DFT results

1. pair of neutral Ar and Nb atoms in vacuum, spin treatment: unrestricted, state: lowest found: scalar-relativistic ωB97M-V (remark: unlike r2SCAN's) net number of unpaired spins (0.5 Å apart) 1, net number of unpaired spins (0.8 Å apart) 1, net number of unpaired spins (1.2 Å apart) 3, net number of unpaired spins (1.4 Å apart) 3, net number of unpaired spins (1.5 Å apart) 3, net number of unpaired spins (1.6 Å apart) 3
2. pair of neutral Sc and Rb atoms in vacuum, spin treatment: unrestricted, state: lowest found: scalar-relativistic CCSD(T) (remark: unlike r2SCAN's) net number of unpaired spins (0.9 Å apart) 2, net number of unpaired spins (1.1 Å apart) 4, net number of unpaired spins (1.2 Å apart) 2
3. pair of neutral Co and Br atoms in vacuum, spin treatment: unrestricted, state: lowest found: scalar-relativistic CCSD(T) (remark: unlike r2SCAN's) net number of unpaired spins (1 Å apart) 0.00
4. an isolated pair of neutral Mn and Br atoms, lowest electronic state found, spin-unrestricted: scalar-relativistic MP2 (remark: less sure, as one determinant describes the pair poorly; unlike r2SCAN's) net number of unpaired spins (1 Å apart) 0.00, net number of unpaired spins (1.8 Å apart) 6
5. pair of neutral Cr and In atoms in vacuum, spin treatment: unrestricted, state: lowest found: scalar-relativistic PBE0 (remark: unlike r2SCAN's) net number of unpaired spins (0.25 Å apart) 3, net number of unpaired spins (0.3 Å apart) 1
6. pair of neutral Al and Kr atoms in vacuum, spin treatment: unrestricted, state: lowest found: scalar-relativistic r²SCAN net number of unpaired spins (0.5 Å apart) 3, net number of unpaired spins (0.6 Å apart) 3, net number of unpaired spins (0.7 Å apart) 1, net number of unpaired spins (0.8 Å apart) 1, net number of unpaired spins (0.9 Å apart) 1, net number of unpaired spins (1 Å apart) 1
7. an isolated pair of neutral Al and Xe atoms, lowest electronic state found, spin-unrestricted: scalar-relativistic Hartree-Fock (remark: unlike r2SCAN's) net number of unpaired spins (0.8 Å apart) 3, net number of unpaired spins (0.9 Å apart) 3, net number of unpaired spins (1 Å apart) 3, net number of unpaired spins (1.1 Å apart) 3
8. pair of neutral Cl and I atoms in vacuum, spin treatment: unrestricted, state: lowest found: scalar-relativistic CCSD(T) (remark: unlike r2SCAN's) net number of unpaired spins (0.9 Å apart) 0.00
9. pair of neutral Cu and Cs atoms in vacuum, spin treatment: unrestricted, state: lowest found: scalar-relativistic r²SCAN net number of unpaired spins (0.3 Å apart) 0.00, net number of unpaired spins (0.35 Å apart) 0.00, net number of unpaired spins (0.45 Å apart) 4, net number of unpaired spins (0.5 Å apart) 4, net number of unpaired spins (0.7 Å apart) 2, net number of unpaired spins (0.8 Å apart) 0.00
10. an isolated pair of neutral F and Sr atoms, lowest electronic state found, spin-unrestricted: scalar-relativistic r²SCAN net number of unpaired spins (1 Å apart) 1, net number of unpaired spins (1.1 Å apart) 1, net number of unpaired spins (1.2 Å apart) 1, net number of unpaired spins (1.3 Å apart) 1, net number of unpaired spins (1.4 Å apart) 1, net number of unpaired spins (1.5 Å apart) 1
11. pair of neutral P and Tl atoms in vacuum, spin treatment: unrestricted, state: lowest found: scalar-relativistic ωB97M-V (remark: unlike r2SCAN's) net number of unpaired spins (0.25 Å apart) 0.00, net number of unpaired spins (0.4 Å apart) 0.00, net number of unpaired spins (0.45 Å apart) 0.00, net number of unpaired spins (0.5 Å apart) 0.00
12. pair of neutral Br and Cs atoms in vacuum, spin treatment: unrestricted, state: lowest found: scalar-relativistic CCSD(T) (remark: unlike r2SCAN's) net number of unpaired spins (1.4 Å apart) 0.00
13. pair of neutral Ge and Ba atoms in vacuum, spin treatment: unrestricted, state: lowest found: scalar-relativistic MP2 (remark: unlike r2SCAN's) net number of unpaired spins (0.45 Å apart) 2, net number of unpaired spins (2.4 Å apart) 0.00, net number of unpaired spins (2.6 Å apart) 4
14. pair of neutral Y and Hf atoms in vacuum, spin treatment: unrestricted, state: lowest found: scalar-relativistic r²SCAN net number of unpaired spins (0.35 Å apart) 3, net number of unpaired spins (0.4 Å apart) 1, net number of unpaired spins (0.45 Å apart) 1, net number of unpaired spins (0.5 Å apart) 1, net number of unpaired spins (0.6 Å apart) 1, net number of unpaired spins (0.7 Å apart) 1
15. pair of neutral Ga and Sn atoms in vacuum, spin treatment: unrestricted, state: lowest found: scalar-relativistic LDA (remark: unlike r2SCAN's) net number of unpaired spins (0.35 Å apart) 3
16. pair of neutral He and Ca atoms in vacuum, spin treatment: unrestricted, state: lowest found: scalar-relativistic r²SCAN net number of unpaired spins (0.6 Å apart) 0.00, net number of unpaired spins (0.7 Å apart) 0.00, net number of unpaired spins (0.8 Å apart) 0.00, net number of unpaired spins (0.9 Å apart) 0.00, net number of unpaired spins (1 Å apart) 0.00, net number of unpaired spins (1.1 Å apart) 0.00